An O atom (neighbours Zn at 1.83 Å (which has 3 O), Ga at 1.88 Å (4 O), In at 2.08 Å (4 O); 3.21 Å from the defect) at an O vacancy (charge +2; the missing O was bonded to 2 In and 1 Zn; nearest metals Zn at 2.4 Å, Zn at 2.8 Å, In at 2.9 Å, Ga at 3.9 Å and Zn at 4.0 Å) in InGaZnO₄ in a low-density amorphous state at 4.75 g/cm³ was studied in HSE06 ΔSCF on r2SCAN geometries (remark: not checked against measurements; a learned potential made the glass; includes a lasting rearrangement of the glass; without the cell's charged background, about 0.2 eV higher per unit of positive charge), where its O 1s core-level binding energy shift relative to the O average in the defect-free film equals 0.54 eV.
Within optB88-vdW//rev-vdW-DF2, the reaction Ru(acac)2(CO)2* + H* → Ru(acac)(CO)2* + Hacac* on Al-terminated RuAl(100) (Hacac: acetylacetone (enol), acac: acetylacetonate) (remark: the same calculation in rev-vdW-DF2 missed its lab check; the barrier may be too low, as DFT didn't follow the whole path; the barrier may be far too high, as the path may not begin at the reactant's lowest pose; only an estimate, as no saddle converged) is found to have a reaction barrier referenced to the separately adsorbed reactants of 1.30 eV.
Within r2SCAN+rVV10, (10-10)-oriented β-phase Si₃N₄ with 3 Cl in place of each of 1.5 N atoms per nm² of its originally bare surface (1.32 nm^2 surface supercell) (remark: a rebuilt layer, which a real surface needn't reach) is found to have a ⟨q_Bader⟩ before modification, surface Si sites taking up 1 added Cl of 3.15 e, a mean Bader charge of surface Si bonded to 1 added Cl, after modification of 3.17 e, an avg. Si-N back bond length, surface before modification, intact bonds, surface Si with 1 added Cl of 1.727 Å and an average length of the unbroken Si–N back bonds after surface modification, for surface Si atoms with 1 added Cl attached of 1.709 Å.
Within RPBE, the Σ9 (221)[1-10] symmetric tilt grain boundary in CsCl-type RhAl (remark: not checked against measurements) is found to have a W_sep of 2.56 J m-2.
The O_Se–Hᵢ pair in 2H-WSe₂ (2H polytype, at the measured lattice, charge +1, atom: O with 1 H at 0.97 Å and 3 W at 2.19 Å, part of the defect) was studied in r2SCAN ΔSCF (remark: such values missed their lab check), where its ΔEB(O 1s) relative to O_Se (q = 0) equals 2.93 eV, its O 1s initial-state CLS vs. O_Se (q = 0) equals 2.08 eV and its final-state screening term in ΔEB(O 1s) relative to O_Se(q = 0) equals 0.85 eV.
The point defect Alᵢ in Al3 Cu2 (P-3m1) was studied in r2SCAN + transition-state theory with r2SCAN vibrations (remark: this method missed its lab check on diffusion in compounds), where its log10 D_defect (cm²/s) at 300 °C, in-plane (⊥ c) equals -7.2.
Within transition-state theory on ωB97M-V//r2SCAN+rVV10, the reaction O-H* + Ru(EtCp)(NC4H4) → O-Ru(EtCp)* + pyrrole (Ru(EtCp)(NC4H4) = (ethylcyclopentadienyl)(pyrrolyl)ruthenium) on amorphous HfO₂ surface bearing 6.7 OH groups per nm² (1.19 nm² slab cell, gas phase at 10 Pa) (remark: not checked against measurements; one patch of a glass that a learned potential made) is found to have an EA (Arrhenius) for volatile product desorption at 250 °C of 0.51 eV and a common logarithm of k_des in s⁻¹ for the volatile product at 250 °C of 12.4.
a substitutional nitrogen impurity (N_O) in an amorphous oxide of In and Ga in the atomic ratio 1:1 (site mean) was studied in r2SCAN (remark: a learned potential made the glass; not checked against measurements, and a related check on crystals missed), where its O vacancy filling energy relative to ½N₂ (q = 0 empty, q = -1 filled, EF at the CBM, negative if exothermic) equals 0.40 eV and its O vacancy filling energy relative to ½N₂ (q = +2 empty, q = -1 filled, EF at the CBM, negative if exothermic) equals 0.66 eV.
the reaction Ru(chd)* → Ru* + chd* on Ru(10-11) (chd: 1,3-cyclohexadiene) was studied in harmonic transition-state theory on RPBE//rev-vdW-DF2 (remark: DFT didn't follow the whole path), where its log10 of the forward rate constant in s⁻¹ at 200 °C equals -0.3, its log10 of the forward rate constant in s⁻¹ at 300 °C equals 2.0, its log10 of the forward rate constant in s⁻¹ at 400 °C equals 3.6 and its base-10 logarithm of the per-site reverse rate constant in s⁻¹ at 300 °C and unit coverages equals 3.4.
The point defect Pb_La in A-La₂O₃ was studied in DD-RSH-CAM, where its nearest-neighbour distance dNN of Pb (neighbour: O), charge +1 equals 2.17 Å, its Δr(Pb) from the lattice site, q = +1 equals 0.24 Å, its nearest-neighbour distance dNN of Pb (neighbour: O), charge -1 equals 2.36 Å and its Δr(Pb) from the lattice site, q = -1 equals 0.08 Å.
the gas-phase reaction Pt(CO)3 → Pt(CO)2 + CO was studied in r2SCAN-D4//PBE0-D3(BJ) (remark: not checked against measurements), where its bond dissociation enthalpy at 298 K equals 110.9 kJ/mol.
Within RPBE, a regular Si-O bond near the interface of SiO2 on Si0.5Ge0.5(001) strained to Si (0.6 Å into the Si0.5Ge0.5 from interface 1, total charge 0, reaction: Si-O + H2 → Si-H + H-O) (remark: one path at one site in one model; not checked against measurements) is found to have an ETS − E(site⁰) − E(H₂, gas) of 2.77 eV and a relative energy of the final state (zero: separated neutral site and H₂ gas molecule) of 2.16 eV.